Simulation summary

Formula, Space group, Case, Method, Remark, Result
clean (110) surface of InP, -, "reaction H2S(g) → SH* + H* (dissociative adsorption; SH goes to the In atom and H to the P atom) at two top atoms that face each other across a trough (bare In and bare P), 1.47 nm² supercell", r²SCAN+rVV10, charges from the smooth valence density, net Bader charge of the reacting In at the TS 0.96 e; net Bader charge of the reacting P at the TS -0.75 e; net Bader charge of the reacting S at the TS -0.34 e; net Bader charge of the reacting H at the TS 0.14 e
wurtzite GaN, -, "pair made of aluminum on the gallium site and a gallium monovacancy (Al_Ga–V_Ga), net spin moment: 2 μB for charge +1, 3 μB for charge 0, metastable defect configuration for charge +1", DD-r²SCAN, may be a broken-symmetry spin state; the spin is unsure, ΔQ (+1/0) 1.63 amu^½ Å; maximum ionic displacement between the +1 and 0 charge states 0.16 angstrom
a shorted capacitor of wurtzite Al0.67Sc0.33N (0001) on Al(111) and under Ru(0001), -, "8 cation planes thick, ordered alloy with zigzag chains of the rarer cation, fcc Al and hcp Ru strained to fit the film, abrupt single-domain model, polarized away from the top interface", r²SCAN+rVV10, the same calculation in HSE06 missed its lab check, Φn (P pointing away from the interface) 1.34 eV; electron barrier Φe at the interface with positive bound polarization charge 1.03 eV; EF − EV at the interface that the polarisation points away from 1.87 eV; hole Schottky barrier height with polarization pointing toward the interface 2.17 eV
"PH₃/GaAs(100)-(2×2), As dimers with one H apiece", -, "adsorbed as the whole molecule, 0.78 per square nanometre", r²SCAN+rVV10 in VASP, not checked against measurements, adsorption energy E_ads (negative = exothermic) -0.31 eV
aqueous-phase [Ta(HPO₄)(H₂PO₄)(OH)₃]−, -, "distorted octahedral, singlet, ligand bound by 3 phosphoryl O, protonated at phosphoryl O ×3; ligand, in any protonation state: phosphate", ωB97M-V/SMD//B3LYP-D4 with no outer waters, -, HOMO energy -10.776 eV; lowest virtual orbital energy εL (possibly a diffuse state) 0.710 eV; solvation energy ΔE_solv in implicit solvent -290.9 kJ mol⁻¹; μ (center-of-mass origin) 11.18 D
Ni at the Σ7 (321)[1̄11] STGB of bcc Mo, -, solute concentration at the boundary of 1 atom/0.93 nm², RPBE, only its sign in r2SCAN was checked against measurements, "change in Griffith work of interfacial separation per solute atom (Rice-Wang, negative if embrittling), solute at the energetically preferred site on either fracture surface -0.03 eV"
amorphous Si₃N₄ functionalized with NH₂ (4.3/nm²) and NH (4.3/nm²), -, "etch step (*N)SiF3 + HF(g) → *NH + SiF4(g) (HF breaking the last Si-N back bond; once the site has reacted with 2 HF; the site also has a dative bond to *NH2), initial d(Si–F) = 1.61, 1.61 and 1.63 Å, d(Si–N) = 1.73 and 2.15 Å at the reacting Si, 1.73 Å bond cleaved, 1.16 nm² supercell", rev-vdW-DF2//r²SCAN+rVV10, "not checked against measurements; one patch of a glass that a learned potential made; one site of one small amorphous model; the surface is metastable, as it has a lower form", binding energy of the reactant to the surface (negative if bound) -0.85 eV
hydroxylated m-HfO₂(1̄11) (2.3 terminal OH and 2.3 μ-OH per nm²), -, "band of the skeletal bend at CH bonded to two C (the 2nd highest in wavenumber of 3 such; one mode per cell) at the reacting site after the step OH* + aniline → NHPh* + H2O, cell area 1.3 nm²", PBEsol, not checked against measurements; the product may have lower forms, infrared intensity per cell for polarization perpendicular to the surface 0.4 km/mol
[VO(C₂H₄NO₂)(H₂O)₃]⁺ in aqueous solution, -, "octahedral, doublet, ligand bound by 1 amine N and 1 carboxyl O; ligand, in any protonation state: glycinate", ωB97M-V/SMD//B3LYP-D4 with 12 explicit outer waters, -, total outer-water charge (IAO) 0.34 e
gaseous Hf(NCO)4, -, name: tetrakis(isocyanato)hafnium, r²SCAN-D4//ωB97X-D3(BJ), "not checked against measurements; this method's vertical and adiabatic electronic energies are in an impossible order, so at least one is poor", vertical ionization potential 10.09 eV; AIE 10.32 eV
"aniline adsorbed on AlN(10-10), with one F on each top Al and one H on each top N", -, "coverage 1.08 per nm², intact", r²SCAN+rVV10, -, Bader net charge on the adsorbed molecule or its fragments 0.08 e; change in vacuum level on adsorption -0.56 eV
hexagonal AlTi₂N, P6₃/mmc, Liᵢ diffusion, RPBE on r²SCAN geometries, not checked against measurements; a structure wasn't relaxed in its final electronic state, activation energy for migration within the (001) plane 0.50 eV; upper bound on the 3D migration barrier 3.85 eV; dissolution energy of Li at the rate-limiting saddle point (reference: bulk lithium) 2.39 eV
"a rearranged form of bare C54-TiSi2(001), after adsorbing 0.6 Br per nm²", -, 1.57 nm² cell, r²SCAN+rVV10, "a rebuilt layer, which a real surface needn't reach; from a provisional projection", "ICOHP(Br-Ti), mean for added Br bonded to 2 Ti -2.56 eV; average covalent bond order ICOBI between Br and Ti for newly added Br bonded to 2 Ti 0.46"
interstitial H near SiO₂ on polar Al₀.₂₅Ga₀.₇₅N faces, -, "interface 2: N-polar Al₀.₂₅Ga₀.₇₅N (0001̄) vs. amorphous SiO₂, site 3.6 Å inside the SiO₂, bonded to 1 O when charged +1, to 1 Ga when charged -1, Fermi level at the Al₀.₂₅Ga₀.₇₅N valence-band top, with respect to H₂ molecules", HSE06, one site in one model; includes a wider rearrangement of the stack; not checked against measurements, formation energy of the defect with charge q = -1 3.62 eV
adsorbate-free Ta(110), -, "O atom (in C5O5W; bonded to C, and to 3 Ta of the surface; one of 3 alike) of reacted W(CO)6 (split into C5O5W (on Ta) and CO (on Ta)), adsorption density 0.81 nm⁻²", r²SCAN+rVV10, other products may be lower, r(O-C) 1.40 angstrom; closest O–Ta contact distance to the surface 2.21 angstrom; longest O–Ta bond length to the surface 2.29 angstrom; z − z(top heavy atom of the adsorbate-free surface) 1.5 angstrom
wet-chemical oxidation of the Ge-Si bond of the SiGe model cluster Ge(OH)₃-SiH₃ by AcOOH with HF in water, -, "multi-step oxidation pathway, 3 extra explicit waters, 1 mol L⁻¹ pre-associated etchant", ωB97M-V/SMD//B3LYP-D4, this method missed its lab check, electronic energy of the third intermediate relative to the separated reactants (with the bond whole) -30.6 kJ/mol; electronic energy of TS4 (Ge–Si bond cleavage) relative to the separated reactants -25.3 kJ mol⁻¹; electronic energy of the fourth intermediate relative to the separated reactants (with the bond broken and nothing in its place) -100.4 kJ/mol; electronic energy of the fifth intermediate relative to the separated reactants (with the bond broken and nothing in its place) -90.2 kJ/mol; electronic energy of the sixth transition state relative to the separated reactants (H transfer) -87.1 kJ/mol; electronic energy of the sixth intermediate relative to the separated reactants (with the bond broken and nothing in its place) -92.8 kJ/mol